Formula  Symmetry  Functional  Result  measured
ZrHg5Cd3  I4mm, no. 107  r2SCAN+rVV10  mass per unit volume 12.26 g/cm³; ΔE vs. competing phases 41 meV/atom; E_coh 1.57 eV atom⁻¹; density of states at the Fermi energy 0.39 per eV per atom  -
UO2F2  R-3m, no. 166  r2SCAN+rVV10  mass per unit volume 6.67 g/cm³; ΔE vs. competing phases -96 meV/atom; E_coh 6.16 eV atom⁻¹  density 6.37 g/cm³ (computed from X-ray data)
orthorhombic SiSe2  Ibam  r2SCAN+rVV10  mass per unit volume 3.68 g/cm³; ΔE vs. competing phases 15 meV/atom; E_coh 3.90 eV atom⁻¹  density 3.65 g/cm³; SiSe2 (phase not stated): cohesive energy 3.61 eV per atom (heats of formation)
MoPb12S2  P-3m1, no. 164  r2SCAN+rVV10  mass per unit volume 10.35 g/cm³; ΔE vs. competing phases 56 meV/atom; E_coh 3.43 eV atom⁻¹; density of states at the Fermi energy 0.45 per eV per atom  -